TASK on r2SCAN geometries run on F-43m GaP host with tellurium incorporated at 1.56% of the phosphorus lattice positions (3.9×10²⁰ cm⁻³), periodic charge-neutral doping, pristine r2SCAN lattice constants, SOC not included (remark: the same calculation in HSE06 missed its lab check) finished: optical mass for the same number of electrons added to the frozen bands of the undoped host = 0.356 m_e, unscreened plasma frequency ħω_p (rigid-band model of the undoped host, same electron density) = 1.22 eV
TASK on r2SCAN geometries run on AlP (space group F-43m) doped with Zn to 1.5×10²¹ cm⁻³ (6.25% substitution of Al), periodic charge-neutral doping, pristine r2SCAN lattice constants, SOC not included (remark: the same calculation in HSE06 missed its lab check) finished: optical m* (undoped host, RBA, same hole density p) = 0.653 m_e, bare plasma frequency ωp of the pristine host under rigid-band p-type doping to the same carrier density = 1.79 eV
r2SCAN run on AlP (F-43m) with Si on 1.56% of the Al sites (3.8×10²⁰ cm⁻³), periodic array of neutral dopants, at the undoped r2SCAN lattice, no spin-orbit coupling (remark: the same calculation in HSE06 missed its lab check) finished: optical mass for the same number of electrons added to the frozen bands of the undoped host = 0.387 m_e, unscreened plasma frequency ħω_p (rigid-band model of the undoped host, same electron density) = 1.16 eV
TASK on r2SCAN geometries run on InAlP₂:Cd (P-4m2, [Cd] = 3.4×10²⁰ cm⁻³, 3.12% of Al sites), atomically ordered alloy, neutral dopants on a regular lattice, r2SCAN cell of the dopant-free crystal, SOC off (remark: the same calculation in HSE06 missed its lab check) finished: optical m* (undoped host, RBA, same hole density p) = 0.580 m_e, bare plasma frequency ωp of the pristine host under rigid-band p-type doping to the same carrier density = 0.899 eV
HSE06 on r2SCAN geometries run on AlP (F-43m) with Mg on 6.25% of the Al sites (1.5×10²¹ cm⁻³), periodic array of neutral dopants, at the undoped r2SCAN lattice, no spin-orbit coupling (remark: this method missed its lab check) finished: optical m* (undoped host, RBA, same hole density p) = 0.638 m_e, bare plasma frequency ωp of the pristine host under rigid-band p-type doping to the same carrier density = 1.81 eV
TASK on r2SCAN geometries run on Si₃Ge:Al (P-4m2, [Al] = 1.9×10²⁰ cm⁻³, 0.521% of Si sites), ordered (non-random) alloy, ordered array of neutral dopants, site adjacent to 2 Si and 2 Ge atoms, undoped-host r2SCAN cell, site point group C2v, SOC off (remark: the same calculation in HSE06 missed its lab check; another form is close in energy, and other methods may prefer it) finished: optical m* (undoped host, RBA, same hole density p) = 0.286 m_e, bare plasma frequency ωp of the pristine host under rigid-band p-type doping to the same carrier density = 0.952 eV
r2SCAN on r2SCAN+rVV10 geometries run on WSe₂ (2H polytype, P63/mmc) containing 6.7×10²⁰ Sb atoms per cm³ on 2.08% of its Se lattice sites, bulk layered material, ordered neutral dopants, lattice constants fixed at pristine r2SCAN+rVV10 values, SOC neglected (remark: the same calculation in HSE06 missed its lab check; the sampled k-points may miss some valleys) finished: m*h,opt of the undoped host at matched carrier density with jellium compensation = 0.860 m_e, unscreened plasma energy of the undoped host at the same hole concentration with a jellium background = 1.04 eV
TASK on r2SCAN geometries run on Ta-doped cubic SrTiO₃ (Pm-3m) with 6.25% of the Ti sites substituted (1.0×10²¹ cm⁻³), periodic charge-neutral doping, pristine r2SCAN lattice constants, SOC not included (remark: the same calculation in HSE06 missed its lab check; forms that distort the whole host were lower) finished: optical mass for the same number of electrons added to the frozen bands of the undoped host = 0.761 m_e, unscreened plasma frequency ħω_p (rigid-band model of the undoped host, same electron density) = 1.38 eV
LAK on r2SCAN geometries run on F-43m AlAs host with carbon incorporated at 1.56% of the arsenic lattice positions (3.4×10²⁰ cm⁻³), periodic charge-neutral doping, pristine r2SCAN lattice constants, SOC not included (remark: the same calculation in HSE06 missed its lab check) finished: optical m* (undoped host, RBA, same hole density p) = 0.553 m_e, bare plasma frequency ωp of the pristine host under rigid-band p-type doping to the same carrier density = 0.923 eV
HSE06 on r2SCAN+rVV10 geometries run on MoTe₂ (2H polytype, P63/mmc) containing 5.4×10²⁰ Ta atoms per cm³ on 4.17% of its Mo lattice sites, bulk layered material, ordered neutral dopants, lattice constants fixed at pristine r2SCAN+rVV10 values, SOC neglected (remark: this method missed its lab check) finished: optical m* (undoped host, RBA, same hole density p) = 1.12 m_e, bare plasma frequency ωp of the pristine host under rigid-band p-type doping to the same carrier density = 0.814 eV
TASK on r2SCAN geometries run on BP (space group F-43m) doped with Mg to 2.7×10²¹ cm⁻³ (6.25% substitution of B), periodic charge-neutral doping, pristine r2SCAN lattice constants, SOC not included (remark: the same calculation in HSE06 missed its lab check) finished: optical m* (undoped host, RBA, same hole density p) = 0.403 m_e, bare plasma frequency ωp of the pristine host under rigid-band p-type doping to the same carrier density = 3.03 eV
TASK on r2SCAN geometries run on AlP (F-43m) with Sn on 6.25% of the Al sites (1.5×10²¹ cm⁻³), periodic array of neutral dopants, at the undoped r2SCAN lattice, no spin-orbit coupling (remark: the same calculation in HSE06 missed its lab check) finished: optical mass for the same number of electrons added to the frozen bands of the undoped host = 0.439 m_e, unscreened plasma frequency ħω_p (rigid-band model of the undoped host, same electron density) = 2.19 eV
LAK on r2SCAN geometries run on AlP (F-43m) with Sn on 3.12% of the Al sites (7.6×10²⁰ cm⁻³), periodic array of neutral dopants, at the undoped r2SCAN lattice, no spin-orbit coupling (remark: the same calculation in HSE06 missed its lab check) finished: optical mass for the same number of electrons added to the frozen bands of the undoped host = 0.450 m_e, unscreened plasma frequency ħω_p (rigid-band model of the undoped host, same electron density) = 1.53 eV
TASK on r2SCAN geometries run on W-doped anatase TiO₂ (I41/amd) with 3.12% of the Ti sites substituted (9.1×10²⁰ cm⁻³), periodic charge-neutral doping, pristine r2SCAN lattice constants, SOC not included (remark: the same calculation in HSE06 missed its lab check) finished: optical mass for the same number of electrons added to the frozen bands of the undoped host = 1.13 m_e, unscreened plasma frequency ħω_p (rigid-band model of the undoped host, same electron density) = 1.50 eV
LAK on r2SCAN geometries run on AlP (F-43m) with Sn on 1.56% of the Al sites (3.8×10²⁰ cm⁻³), periodic array of neutral dopants, at the undoped r2SCAN lattice, no spin-orbit coupling (remark: the same calculation in HSE06 missed its lab check) finished: optical mass for the same number of electrons added to the frozen bands of the undoped host = 0.419 m_e, unscreened plasma frequency ħω_p (rigid-band model of the undoped host, same electron density) = 1.12 eV
r2SCAN run on P4̅m2 InAlP₂ with Se at 3.4×10²⁰ cm⁻³ on 1.56% of P sites, atomically ordered alloy, neutral dopants on a regular lattice, r2SCAN cell of the dopant-free crystal, SOC off (remark: the same calculation in HSE06 missed its lab check; the sampled k-points may miss some valleys) finished: electron optical mass in the jellium-doped pure host at equal carrier density = 0.427 m_e, unscreened ħω_p (undoped host, same electron count, jellium background) = 1.05 eV
TASK on r2SCAN geometries run on AlSb (F-43m) with Si on 6.25% of the Sb sites (1.1×10²¹ cm⁻³), periodic array of neutral dopants, at the undoped r2SCAN+rVV10 lattice, no spin-orbit coupling (remark: the same calculation in HSE06 missed its lab check) finished: optical m* (undoped host, RBA, same hole density p) = 0.435 m_e, bare plasma frequency ωp of the pristine host under rigid-band p-type doping to the same carrier density = 1.84 eV
HSE06 on r2SCAN geometries run on cubic SrTiO3 (Pm-3m) with Sb on 12.5% of the Ti sites (2.1×10²¹ cm⁻³), periodic array of neutral dopants, at the undoped r2SCAN lattice, no spin-orbit coupling (remark: this method missed its lab check; forms that distort the whole host were lower) finished: optical mass for the same number of electrons added to the frozen bands of the undoped host = 0.729 m_e, unscreened plasma frequency ħω_p (rigid-band model of the undoped host, same electron density) = 1.99 eV
HSE06 on r2SCAN geometries run on F-43m AlP host with cadmium incorporated at 3.12% of the aluminum lattice positions (7.6×10²⁰ cm⁻³), periodic charge-neutral doping, pristine r2SCAN lattice constants, SOC not included (remark: this method missed its lab check) finished: optical m* (undoped host, RBA, same hole density p) = 0.616 m_e, bare plasma frequency ωp of the pristine host under rigid-band p-type doping to the same carrier density = 1.30 eV
r2SCAN run on Si3Ge (P-4m2) with P on 1.04% of the Si sites (3.8×10²⁰ cm⁻³), ordered alloy, periodic array of neutral dopants, site beside 4 Si, at the undoped r2SCAN lattice, site symmetry -42m, no spin-orbit coupling (remark: the same calculation in HSE06 missed its lab check; another form is close in energy, and other methods may prefer it) finished: optical mass for the same number of electrons added to the frozen bands of the undoped host = 0.432 m_e, unscreened plasma frequency ħω_p (rigid-band model of the undoped host, same electron density) = 1.10 eV
TASK on r2SCAN geometries run on anatase TiO2 (I41/amd) with Sb on 6.25% of the Ti sites (1.8×10²¹ cm⁻³), periodic array of neutral dopants, at the undoped r2SCAN lattice, no spin-orbit coupling (remark: the same calculation in HSE06 missed its lab check) finished: optical mass for the same number of electrons added to the frozen bands of the undoped host = 1.13 m_e, unscreened plasma frequency ħω_p (rigid-band model of the undoped host, same electron density) = 1.50 eV
HSE06 on r2SCAN geometries run on cubic BN (F-43m) with Sn on 6.25% of the B sites (5.3×10²¹ cm⁻³), periodic array of neutral dopants, at the undoped r2SCAN lattice, no spin-orbit coupling (remark: this method missed its lab check) finished: optical mass for the same number of electrons added to the frozen bands of the undoped host = 0.468 m_e, unscreened plasma frequency ħω_p (rigid-band model of the undoped host, same electron density) = 3.96 eV
LAK on r2SCAN geometries run on BP (F-43m) with Be on 1.56% of the B sites (6.7×10²⁰ cm⁻³), periodic array of neutral dopants, at the undoped r2SCAN lattice, no spin-orbit coupling (remark: the same calculation in HSE06 missed its lab check) finished: optical m* (undoped host, RBA, same hole density p) = 0.398 m_e, bare plasma frequency ωp of the pristine host under rigid-band p-type doping to the same carrier density = 1.52 eV
HSE06 on r2SCAN geometries run on SiC (polytype 3C, space group F-43m, dopant Se, Si-site dopant occupancy 3.12%, concentration 1.5×10²¹ cm⁻³), neutral impurities periodically arranged on sites of -43m symmetry, undoped crystal's r2SCAN cell dimensions, no spin-orbit interaction (remark: this method missed its lab check; another form is close in energy, and other methods may prefer it) finished: optical mass for the same number of electrons added to the frozen bands of the undoped host = 0.402 m_e, unscreened plasma frequency ħω_p (rigid-band model of the undoped host, same electron density) = 3.22 eV